{"formula": "α-cristobalite SiO2(101) at a hydroxyl coverage of 4.9 nm⁻² (one OH per silanol Si)", "case": "reaction O-AlMe(OiPr)* + H2 → O-AlH(OiPr)* + CH4 (co-reactant's ligand exchange; following O-H* + AlMe2(OiPr) → O-AlMe(OiPr)* + CH4; the grafted Al is bonded to one O and one OH of the surface), 1.63 nm² cell", "xc": "HSE06-D3(BJ)//r2SCAN+rVV10", "theoretical gap of the thin slab with its surface states (before the step) [eV]": 6.22, "highest occupied level of the slab (before the step, relative to vacuum) [eV]": -7.50, "lowest unoccupied level of the slab (before the step, relative to vacuum) [eV]": -1.28, "theoretical gap of the thin slab with its surface states (at the transition state) [eV]": 5.25, "theoretical gap of the thin slab with its surface states (after the step, with any gaseous product gone) [eV]": 6.43, "highest occupied level of the slab (after the step, with any gaseous product gone, relative to vacuum) [eV]": -7.74}
{"formula": "Si0.5Ge0.5(100)(2×1) with two H per dimer (one on each atom)", "case": "etch step (*Ge)(*Si)GeF2 + HF(g) + H2O(g) → (*Si)GeF3 + *GeH + H2O(g) (HF breaking the Ge-Ge back bond, with H2O as the proton's relay; once the site has reacted with 1 HF), at the Ge that starts bonded to F at 1.75, F at 1.77, Si at 2.39 and Ge at 2.42 Å, whose 2.42 Å bond breaks, 1.22 nm² cell", "xc": "HSE06-D3(BJ)//r2SCAN+rVV10", "remark": "its k-points omit Γ, so the gap may be too wide; one random arrangement of the alloy", "theoretical gap of the thin slab with its surface states (before the step) [eV]": 2.13, "highest occupied level of the slab (before the step, relative to vacuum) [eV]": -5.65, "lowest unoccupied level of the slab (before the step, relative to vacuum) [eV]": -3.52, "theoretical gap of the thin slab with its surface states (at the transition state) [eV]": 1.87, "theoretical gap of the thin slab with its surface states (after the step, with any gaseous product gone) [eV]": 2.22, "highest occupied level of the slab (after the step, with any gaseous product gone, relative to vacuum) [eV]": -5.89}
{"formula": "H-terminated Ge(111) (one H per surface Ge atom)", "case": "etch step (*Ge)GeH2Cl + H2O(g) → *GeH + GeH2Cl(OH)(g) (H2O breaking the last Ge-Ge back bond), 1.25 nm² cell", "xc": "HSE06-D3(BJ)//r2SCAN+rVV10", "remark": "its k-points omit Γ, so the gap may be too wide", "theoretical gap of the thin slab with its surface states (before the step) [eV]": 1.82, "highest occupied level of the slab (before the step, relative to vacuum) [eV]": -5.11, "lowest unoccupied level of the slab (before the step, relative to vacuum) [eV]": -3.29, "theoretical gap of the thin slab with its surface states (at the transition state) [eV]": 1.79, "theoretical gap of the thin slab with its surface states (after the step, with any gaseous product gone) [eV]": 1.82, "highest occupied level of the slab (after the step, with any gaseous product gone, relative to vacuum) [eV]": -4.87}
{"formula": "a-Si3N4 (NH2 areal density = 4.3 nm⁻², NH areal density = 4.3 nm⁻²)", "case": "etch step (*N)SiF3 + HF(g) + H2O(g) → *NH + H2O(g) + SiF4(g) (HF breaking the last Si-N back bond, with H2O as the proton's relay; once the site has reacted with 2 HF), at the Si that starts bonded to F at 1.58, F at 1.58, F at 1.58 and N at 1.67 Å, whose 1.67 Å bond breaks, 1.16 nm² cell", "xc": "HSE06-D3(BJ)//r2SCAN+rVV10", "remark": "one patch of a glass that a learned potential made; one site of one small amorphous model; the surface is metastable, as it has a lower form", "theoretical gap of the thin slab with its surface states (before the step) [eV]": 4.66, "highest occupied level of the slab (before the step, relative to vacuum) [eV]": -5.77, "lowest unoccupied level of the slab (before the step, relative to vacuum) [eV]": -1.10}
{"formula": "Si(100)-(2×1), with one H on each dimer atom", "case": "reaction Si-H* + La(iPrCp)3 → Si-La(iPrCp)2* + iPrCpH (ligand exchange on a hydrogen-ended surface), 1.18 nm² cell", "xc": "r2SCAN+rVV10", "remark": "crowded by its periodic images; its k-points omit Γ, so the gap may be too wide", "theoretical gap of the thin slab with its surface states (at the transition state) [eV]": 1.68}
{"formula": "bare monoclinic ZrO2(-111)", "case": "reaction AlMe2(OiPr) → AlMe(OiPr)* + Me* (dissociative adsorption), 1.33 nm² cell", "xc": "HSE06-D3(BJ)//r2SCAN+rVV10", "theoretical gap of the thin slab with its surface states (before the step) [eV]": 5.25, "highest occupied level of the slab (before the step, relative to vacuum) [eV]": -7.57, "lowest unoccupied level of the slab (before the step, relative to vacuum) [eV]": -2.32, "theoretical gap of the thin slab with its surface states (at the transition state) [eV]": 4.48, "theoretical gap of the thin slab with its surface states (with the products adsorbed) [eV]": 3.86}
{"formula": "(10-10) surface of AlN with one OH bonded to each outermost aluminum atom and one H to each outermost nitrogen atom", "case": "etch step *Al + *NH + HCl(g) + H2O(g) → *Al-Cl + *NH-H + H2O(g) (HCl splitting its H-Cl bond over Al and NH, with H2O as the proton's relay), 0.93 nm² cell", "xc": "HSE06-D3(BJ)//r2SCAN+rVV10", "remark": "the saddle covers only a later part of the step; the surface is metastable, as it has a lower form", "theoretical gap of the thin slab with its surface states (at the transition state) [eV]": 5.47}
{"formula": "monoclinic HfO2(-111) hydroxylated to 2.3 terminal OH/nm² and 2.3 bridging OH/nm²", "case": "reaction O-H* + BBr3 → O-BBr2* + HBr (first ligand exchange), 1.31 nm² cell", "xc": "r2SCAN+rVV10", "theoretical gap of the thin slab with its surface states (before the step) [eV]": 4.84, "theoretical gap of the thin slab with its surface states (after the step, with any gaseous product gone) [eV]": 4.80}
{"formula": "fluorinated α-Al2O3(0001) with 5.1 terminal and 5.1 bridging F per nm²", "case": "etch step *AlF + *O + HF(g) → *AlF-F + *O-H (HF splitting its H-F bond), at a site with one Al that starts bonded to O at 1.78, O at 1.80, O at 1.88, O at 1.92, O at 1.97 and F at 1.89 Å, 1.37 nm² cell", "xc": "r2SCAN+rVV10", "theoretical gap of the thin slab with its surface states (before the step) [eV]": 6.53}
{"formula": "monolayer WSe2", "case": "etch step ClF3(g) → ClF2 (near the surface, with no covalent bond to it) + F (on 1 Se), where the ClF2 is held as an anion (ClF3 breaking its Cl-F bond), 1.51 nm² cell", "xc": "r2SCAN+rVV10", "remark": "its k-points omit Γ, so the gap may be too wide", "theoretical gap of the thin slab with its surface states (before the step) [eV]": 1.83, "theoretical gap of the thin slab with its surface states (at the transition state) [eV]": 0.30, "theoretical gap of the thin slab with its surface states (with the products adsorbed) [eV]": 0.94}
{"formula": "Si(001)-2×1 with an P top layer, adsorbate-free", "case": "neutral In atom on Si's site, 2.36 nm² cell", "xc": "HSE06-D3(BJ)//r2SCAN+rVV10", "remark": "its electronic state is in doubt; its k-points omit Γ, so the gap may be too wide", "theoretical gap of the thin slab with its surface states (with In in the second atomic layer) [eV]": 0.54, "highest occupied level of the slab (with In in the second atomic layer, relative to vacuum) [eV]": -6.00, "lowest unoccupied level of the slab (with In in the second atomic layer, relative to vacuum) [eV]": -5.46, "theoretical gap of the thin slab with its surface states (with In in the third atomic layer (between the dimer rows)) [eV]": 0.18, "highest occupied level of the slab (with In in the third atomic layer (between the dimer rows), relative to vacuum) [eV]": -5.97, "lowest unoccupied level of the slab (with In in the third atomic layer (between the dimer rows), relative to vacuum) [eV]": -5.79}
{"formula": "hydroxylated bixbyite In2O3(111), with 3.4 bridging OH per nm²", "case": "reaction O-H* + SiH2Cl2 → O-SiH2Cl* + HCl (first ligand exchange), 1.78 nm² cell", "xc": "HSE06-D3(BJ)//r2SCAN+rVV10", "remark": "other bonds change too", "theoretical gap of the thin slab with its surface states (after the step, with any gaseous product gone) [eV]": 2.72, "highest occupied level of the slab (after the step, with any gaseous product gone, relative to vacuum) [eV]": -6.71, "lowest unoccupied level of the slab (after the step, with any gaseous product gone, relative to vacuum) [eV]": -3.99}